formula & space group & case & theory & remark & result \\
\hline
a-Si3N4 with F and NH (rearranged structure) & - & one impact of a neutral 5 eV O atom, θ = 0°, impact point 0.1 Å from the uppermost Si atom, impact parameter 0.69 Å to an F at +0.6 Å and 0.10 Å to an Si at −0.8 Å relative to the top, Ts = 0 K, depth positive below the highest host atom, negative above & r²SCAN molecular dynamics & one trajectory, not a mean; a learned potential made the glass & distance from the impinging particle to its closest neighbor after 1.2 fs of simulation time 2.86 angstrom; distance from the impinging particle to its closest neighbor after 9.3 fs of simulation time 2.26 angstrom; distance from the impinging particle to its closest neighbor after 17.4 fs of simulation time 1.71 angstrom; distance from the impinging particle to its closest neighbor after 29.9 fs of simulation time 1.52 angstrom; distance from the impinging particle to its closest neighbor after 44.9 fs of simulation time 2.12 angstrom; distance from the impinging particle to its closest neighbor after 56.9 fs of simulation time 1.70 angstrom \\
bilayer of WSiGeN4 (N-Si-N-W-N-Ge-N from the bottom) on MoSi2N4 sliding from AbBcBbA BcCaCcB to AbBcBbA CaAbAaC stacking & - & bottom-up stacking notation, uppercase anions, strained into a commensurate 1×1 cell & LDA & not checked against measurements & cell parameter a 2.905 angstrom; change in the potential step ΔV = V(vacuum above) − V(vacuum below) -304.6 mV; magnitude of ΔP_2D/2 on switching (out-of-plane dipole per unit area) 1.349 pC/m; sliding barrier (out of AbBcBbA CaAbAaC stacking) 10.74 meV per unit cell; sliding barrier per area (out of AbBcBbA CaAbAaC stacking) 1.470 meV/Å²; sliding barrier (out of AbBcBbA BcCaCcB stacking) 10.69 meV per unit cell \\
a-Ta3N5 & - & reaction Ta-N + H2S → Ta-SH + H-N of one molecule with one Ta-N bond, for the bond with the lowest-energy transition state found & rev-vdW-DF2 on r²SCAN+rVV10 geometries & barely checked against measurements; a learned potential made the glass; probably about 0.2 eV too low, to judge by coupled cluster on molecules; the search is unsure in glasses with a metal; the molecule may have easier ways to react; the attacked bond doesn't fully break & ETS − E(lowest state of the molecule beside the bond) 0.35 eV \\
the (10-16)[1-210] symmetric tilt grain boundary in hcp Ti & - & - & PBEsol & the same calculation in r2SCAN missed its lab check & grain boundary formation energy 0.800 J/m² \\
amorphous 2:1:2 indium-gallium-zinc oxide & - & O atom (bonded to 2 In and 1 Ga; 3.90 Å from the defect) at interstitial H (charge -1; as a hydroxyl; nearest metals Zn at 2.4 Å, In at 2.5 Å, Zn at 2.7 Å, In at 2.9 Å and In at 3.0 Å) & r2SCAN & not checked against measurements; a learned potential made the glass; it may ionize in a larger cell; metals trap two of the electrons, and in HSE06 such forms are almost never as stable as charge +1; without the cell's charged background, about 0.2 eV higher per unit of positive charge; with the core hole its sign may differ & initial-state O 1s binding energy relative to the average for oxygen in the defect-free film 0.10 eV; initial-state ΔBE(O 1s) vs. the same atom without the defect -0.14 eV \\
amorphous SiOₓ with x = 1.75 (modelled as Si40O70) & - & reaction Si-O + HBr → Si-Br + H-O of one molecule with one Si-O bond, at one 1.64 Å bond picked for a low product, with the attacked Si bonded to 4 O, and the leaving O to 2 Si at an angle of 128° to the bond, at the transition state & r²SCAN+rVV10 & the glass is a bond-switching model; other bonds change too; a higher saddle may lie on the way & Bader effective charge of the Si being attacked 3.15 e; q_Bader(leaving O) -1.55 e; QTAIM charge of the molecule's Br atom -0.68 e; q_Bader(transferred H) 0.61 e \\
ordered Hf0.5Zr0.5O2 & Pc, No. 7 & tantalum incorporated on the hafnium sublattice adjacent to yttrium incorporated on the zirconium sublattice, polar orthorhombic phase, Hf and Zr in alternate (001) planes, charge -1, spin 1/2, about C1 symmetry, nucleus: Ta with 7 O at 1.95 to 2.29 Å, part of the defect and with the most spin & r²SCAN on HSE06 geometries & transition-metal guests' couplings missed their lab check; the orbital term is left out, and may be large; the isotropic part lacks core polarization; in a test radical the isotropic part was over 25% off the all-electron value & dipolar hyperfine coupling constant of ¹⁸¹Ta (T in A∥ = a_iso + 2T) -58.5 MHz \\
the reactant complex of the gas-phase silylation GaF3 + SiHCl3 → Ga(SiCl3)F2 + HF & - & singlet & PBE0-D3(BJ)//ωB97X-D3(BJ) & not checked against measurements & enthalpy at 298 K with respect to the infinitely separated reactants -43.8 kJ/mol \\
(101) surface of α-cristobalite SiO2 with 4.9 Q³ silanols/nm² & - & band of the O-H stretch of hydrogen-bonded OH bonded to Ge (mixed with the O-H stretch of hydrogen-bonded OH bonded to Si; the lower in wavenumber of 2 such; one mode per cell) at the reacting site before the step Ge-O-H* + HfCl4 → Ge-O-HfCl3* + HCl (earlier: GeCl4 binds at O-H and loses Cl as HCl, then H2O replaces the grafted group's Cl with OH, releasing HCl (three times)), lateral cell size 1.6 nm² & PBEsol & such values missed their lab check in r2SCAN+rVV10 & harmonic frequency 3005 cm-1 \\
reaction AlH(EtCp)* → Al(EtCp)* + H* on Al-terminated Ni2Al3(10-11) & - & - & harmonic transition-state theory on RPBE//rev-vdW-DF2 & - & base-10 logarithm of the forward reaction rate constant in s⁻¹ at 200 °C 12.8; base-10 logarithm of the forward reaction rate constant in s⁻¹ at 300 °C 12.8; base-10 logarithm of the forward reaction rate constant in s⁻¹ at 400 °C 12.8; base-10 logarithm of the per-site reverse rate constant in s⁻¹ at 300 °C and unit coverages 9.3 \\
O vacancy with 2 N in place of 2 O beside it near the interface of monoclinic HfO2(001) on amorphous SiO2 & - & 0.7 Å from interface 1, on the monoclinic HfO2 side & TASK & one site in one model; a metastable level in HSE06; involves a charge at which two N have bonded as N2 or its anion; the defect moves or rebonds away from this site; the same calculation in HSE06 missed its lab check & ε(+5/+4) − E_VBM (monoclinic HfO2) 1.67 eV \\
Si on Al's site near the interface of Al2O3 on Si(001) & - & 1.6 Å into the amorphous Al2O3 from interface 2, the lower (001) face of Si against Al2O3, at a site bonded to 4 O & HSE06 & one site in one model; one charge is only metastable; the glass itself may hold the carrier; this method missed its lab check; includes rebonding & ΔQ between the relaxed geometries of charge states +1 and -1 10.9 amu^½ Å \\
gas-phase ligand exchange RuOF4 + (CH3)2NNH2 → RuO(CH3N(CH3)NH)F3 + HF & - & - & ωB97M-V//ωB97X-D3(BJ) & this method missed its lab check on transition metals' reaction enthalpies; spin-contaminated & enthalpy of reaction at 298 K -152.3 kJ/mol; Gibbs free energy of reaction at 100 °C and 1 bar -149.0 kJ/mol; Gibbs free energy of reaction at 200 °C and 1 bar -147.9 kJ/mol; Gibbs free energy of reaction at 300 °C and 1 bar -146.9 kJ/mol; Gibbs free energy of reaction at 400 °C and 1 bar -146.0 kJ/mol \\
interstitial hydrogen in amorphous indium hafnium oxide (In:Hf = 5:1) & - & sample-averaged, Fermi level at the conduction band minimum (n-type limit), ½H2 reference & HISS & a learned potential made the glass; not checked against measurements & ΔEf of the most stable configuration among the sites, q = +1 -0.84 eV; formation energy E_f at the most favorable site for charge -1, with the -1 state restricted to the hydride 0.39 eV \\
rutile SnO2 & - & chromium incorporated on the tin sublattice, charge +1, spin 1/2, about D2h symmetry, nucleus: Sn with 6 O at 2.04 to 2.12 Å, 3.17 Å from the atom with the most spin, mean of 2 alike & r²SCAN on HSE06 geometries & the ground state is unsure & Voronoi atomic spin population ρ 0.012 electrons \\
Nb_Rh defect 3.7 Å below the Rh(100) surface & - & - & r²SCAN+rVV10 on rescaled rev-vdW-DF2 geometries & the same calculation in rev-vdW-DF2 missed its lab check on pure metals & substitutional formation energy E_form (Nb supplied by solid niobium, Rh removed to solid rhodium) -1.75 eV \\
the reaction Si2H6* → SiH3SiH2* + H* on Ru/Si-terminated CsCl-type RuSi(110) precovered with 7.2 Cl per nm² & - & 0.97 nm² cell & RPBE//rev-vdW-DF2 & the surface itself rearranges; the layer rearranges into a higher form than its reference, and a lower one may exist; any barrier to entering the layer is left out & ETS − E(gas-phase reactant) 0.71 eV \\
antiferrodistortive SrTiO3 & - & iridium incorporated on the titanium sublattice, charge 0, spin 1/2, about C1 symmetry, nucleus: Ti with 6 O at 1.88 to 2.03 Å, 3.91 Å from the atom with the most spin, mean of 2 alike & PBEsol on HSE06 geometries & hardly checked against measurements for such a metal; some of the distortion may be the host's own & ⁴⁷Ti Fermi contact term a_iso 0.83 MHz; dipolar hyperfine constant T for ⁴⁷Ti (A∥ = a_iso + 2T) 0.19 MHz \\
the reaction MoCl4* → MoCl3* + Cl* on Mo(321) precovered with 5.4 Al per nm² & - & 1.11 nm² cell & harmonic transition-state theory on RPBE//rev-vdW-DF2 & it may split as it lands; may be too fast, as any rise to the separated fragments isn't counted & base-10 logarithm of the forward reaction rate constant in s⁻¹ at 200 °C 12.0; base-10 logarithm of the forward reaction rate constant in s⁻¹ at 300 °C 12.2; base-10 logarithm of the forward reaction rate constant in s⁻¹ at 400 °C 12.4 \\
monoclinic HfO2 & P21/c & Ba on Hf's site next to interstitial Cu, charge -3, atom: Cu with 3 O at 1.94 to 2.47 Å and 4 Hf at 2.57 to 2.78 Å, part of the defect & PBEsol ΔSCF on r²SCAN geometries & such values missed their lab check, which had only other elements & Cu 2p binding energy minus that of copper substituting for hafnium in charge state -3 1.97 eV \\
ZrB2 & P6/mmm & dissolved Nb, rich limits set by the pure elements or spontaneous vacancies, ignoring other compounds & PBEsol on r²SCAN geometries & the same calculation in r2SCAN missed its lab check; may not be converged with the cell's size; this route is in doubt & equilibrium activation energy Q for diffusion via Zr vacancies in the Zr-rich limit, measured from its lowest-energy site 12.26 eV; equilibrium activation energy Q for diffusion via Zr vacancies in the B-rich limit, measured from its lowest-energy site 9.02 eV \\
amorphous In-Zn mixed oxide with a molar In-to-Zn ratio of 5:1 & - & O atom (bonded to 3 In and 1 Zn at 2.07 to 2.27 Å), defect-free, melt-quenched sample 3 & HSE06 on r²SCAN geometries & such values missed their lab check; a learned potential made the glass & ¹⁷O quadrupole coupling constant (C_Q) 2.74 MHz \\
fluorine substituting for oxygen in amorphous indium gallium zinc oxide (In:Ga:Zn = 1:3:2) & - & on the oxygen site formerly bound to gallium at 1.84 and 2.01 Å and to zinc at 1.98 and 2.16 Å & DD-PBE0 & a learned potential made the glass; not checked against measurements; one site in one model & Fermi level, counted upwards from the conduction band minimum, at which the ion takes two electrons and parts into a neutral O vacancy and a distant ion (charge +1) -0.38 eV \\
bixbyite Sc2O3 & - & aluminum incorporated on the scandium sublattice adjacent to a vacancy on the oxygen sublattice, energetically preferred configuration in each charge state & r2SCAN & not checked against measurements & V_rel (q = +2, EF = VBM) -5.0 Å^3; relaxation volume (charge state +2, electron reservoir at the CBM) -2.3 Å^3; lowest (most negative or least positive) strain derivative of the formation energy among defect orientations, (001) biaxial tension, charge state +2, Fermi level at the valence band maximum 50 meV/%; largest (most positive) strain derivative of the formation energy among defect orientations, (001) biaxial tension, charge state +2, Fermi level at the valence band maximum 72 meV/%; minimum ∂E_form/∂ε over orientations, uniaxial tension along [110] with lateral relaxation, charge state +2, Fermi level at Ev -26 meV/%; formation energy change per unit tensile strain under [110] uniaxial stress, highest value over orientations, q = +2, EF at the valence band maximum 76 meV/% \\
interstitial O near the interface of amorphous HfO2 on amorphous Al2O3 & - & 3.2 Å into the amorphous HfO2 from interface 2, bonded to 1 Al + 1 Hf + 1 O at charge +2, bonded to 1 Al + 2 Hf at charge -2 & TASK & one site in one model; the glass itself may hold the carrier; the same calculation in HSE06 missed its lab check & thermodynamic charge-state transition energy (+1/0) measured from the valence band top of amorphous HfO2 0.66 eV \\
amorphous In2O3 & - & In atom (bonded to 6 O; 3.59 Å from the defect) at an O vacancy holding one H (charge -1; as H on metal; the missing O was bonded to 4 In; nearest metals In at 1.9 Å, In at 2.2 Å, In at 2.4 Å, In at 2.4 Å and In at 3.4 Å) & HSE06 on r²SCAN geometries & such values missed their lab check, which had only other elements; a learned potential made the glass; it may ionize in a larger cell; metals trap two of the electrons, and in HSE06 such forms are almost never as stable as charge +1; includes a lasting rearrangement of the glass & C_Q(¹¹⁵In) 121 MHz \\
LaLuO3 with the perovskite structure & - & single-domain Pnma film, (110) epitaxy, isotropic in-plane strain +2%, pseudocubic b ≥ a, lattice vectors held fixed, 0 K & LDA & not checked against measurements & min. principal dielectric constant (static) 25.0; middle eigenvalue of ε_static 28.3; static relative permittivity εr (maximum principal value) 34.8 \\
amorphous In-Ga mixed oxide with a molar In-to-Ga ratio of 1:1 & - & O atom (bonded to 1 In and 2 Ga; 3.27 Å from the defect) at an O vacancy (charge +2; the missing O was bonded to 1 In and 2 Ga; nearest metals Ga at 2.1 Å, In at 2.3 Å, Ga at 2.4 Å, Ga at 3.0 Å and In at 3.5 Å) & r2SCAN & such values missed their lab check; a learned potential made the glass & ¹⁷O quadrupole coupling constant (C_Q) 6.00 MHz; electric field gradient asymmetry parameter 0.23 \\
Si0.5Ge0.5(100)-(2×1), with one H on each dimer atom & - & one impact of a neutral 25 eV Ar atom, incident along the normal, aimed at a point 0.1 Å from the highest Si atom, on a line that passes 0.50 Å from H 1.4 Å above the top and 0.10 Å from Si at the top, slab at 0 K, depths below the host's highest atom, negative above it & r²SCAN molecular dynamics & one trajectory, not a mean & distance from the impinging particle to its closest neighbor after 1.2 fs of simulation time 2.98 angstrom; distance from the impinging particle to its closest neighbor after 7.1 fs of simulation time 2.37 angstrom; distance from the impinging particle to its closest neighbor after 13.1 fs of simulation time 1.84 angstrom; distance from the impinging particle to its closest neighbor after 18.9 fs of simulation time 1.75 angstrom; distance from the impinging particle to its closest neighbor after 25.5 fs of simulation time 1.92 angstrom; distance from the impinging particle to its closest neighbor after 32.5 fs of simulation time 1.59 angstrom \\
Ge & - & substitutional arsenic impurity adjacent to a substitutional sulfur impurity, energetically preferred configuration in each charge state & HSE06 & - & algebraically smallest eigenvalue of Pij, the elastic dipole tensor, in the +1 charge state with EF at the valence-band edge (positive if the crystal expands) -3.1 eV; intermediate principal value of the elastic dipole tensor (positive = expansive) for charge state +1, Fermi level at the VBM -3.1 eV; largest elastic dipole eigenvalue at charge +1, Fermi energy at the valence-band maximum (positive if the lattice expands) 11.9 eV \\
MgO & - & gallium incorporated on the magnesium sublattice adjacent to lithium incorporated on the magnesium sublattice, charge -1, spin 1/2, about C2v symmetry, nucleus: Mg with 6 O at 2.05 to 2.11 Å, 4.23 Å from the atom with the most spin, mean of 2 alike & DD-PBE0 on HSE06 geometries & this charge is never the stable one; the isotropic part lacks core polarization & isotropic hyperfine constant a(²⁵Mg) -6.32 MHz; ²⁵Mg axial hyperfine parameter b (A∥ = a + 2b) -0.33 MHz \\
reaction Co(iPr-amd)2* → Co(CH3CH(CH3)NC(CH3)NC(CH3)CH3)(iPr-amd)* + H* on Co/Si-terminated CoSi(100) precovered with 20.5 Co per nm² & - & 1.56 nm² cell, iPr-amd: N,N'-diisopropylacetamidinate & rev-vdW-DF2 & - & carbon-hydrogen distance in the activated complex (bond being broken) 1.49 angstrom; modulus of the imaginary harmonic frequency of the transition structure on a rigid slab 864 cm-1; q_Bader(ads) at the TS -0.74 e; zero-point energy contribution to the forward activation barrier -0.19 eV \\